Calculated properties

compound	case	functional	remark	thermochemical threshold energy at 0 K [eV]
gas-phase ion-pair formation e⁻ + 4-MeC6H4NH2 → C7H8N⁺ (SMILES Cc1ccc([NH])cc1) + H⁻ + e⁻	parent molecule: 4-methylaniline	ωB97M-V//ωB97X-D3(BJ)	not checked against measurements	10.62
the gas-phase dissociative ionization e⁻ + MeCN → CH2CN⁺ + H + 2 e⁻	parent molecule: acetonitrile	PBE0-D3(BJ)//ωB97X-D3(BJ)	-	14.29
the gas-phase dissociative ionization e⁻ + TeH(SH) → TeH⁺ + SH + 2 e⁻	-	r2SCAN-D4//ωB97X-D3(BJ)	not checked against measurements	11.15
reaction As(SiH$_3$)(g) + e⁻ → As⁻(g) + SiH$_3$(g)	-	r2SCAN-D4//ωB97X-D3(BJ)	not checked against measurements	1.59
the gas-phase dissociative electron attachment e⁻ + MgF2 → MgF + F⁻	-	CCSD(T)//ωB97X-D3(BJ)	not checked against measurements	2.70
the gas-phase ion-pair formation e⁻ + HOCO → CO⁺ + OH⁻ + e⁻	parent molecule: hydroxyformyl radical	CCSD(T)//ωB97X-D3(BJ)	not checked against measurements	13.17
fragmentation of an isolated SnH(NH$_2$) molecule into SnH⁻ and NH$_2$ upon electron attachment	-	r2SCAN-D4//ωB97X-D3(BJ)	not checked against measurements	1.76
gas-phase dissociative electron attachment e⁻ + SnMe3(OPh) → SnMe2(OPh) + CH3⁻	-	ωB97M-V//ωB97X-D3(BJ)	not checked against measurements	2.90
gas-phase electron-impact dissociative ionization Pt(CO)$_2$(OH$_2$) + e⁻ → CO⁺ + Pt(CO)(OH$_2$) + 2e⁻	-	CCSD(T)//ωB97X-D3(BJ)	not checked against measurements	14.76
the gas-phase dissociative electron attachment e⁻ + SiHCl2I → SiHClI⁻ + Cl	-	ωB97M-V//ωB97X-D3(BJ)	not checked against measurements	1.98
gas-phase electron-impact dissociative ionization GeH$_2$(NH$_3$) + e⁻ → NH$_3$⁺ + GeH$_2$ + 2e⁻	-	ωB97M-V//ωB97X-D3(BJ)	not checked against measurements	11.00
gas-phase negative ion formation via e⁻ + HfCl$_4$(OH$_2$) → HfCl$_3$(OH$_2$)⁻ + Cl	-	PBE0-D3(BJ)//ωB97X-D3(BJ)	not checked against measurements	4.11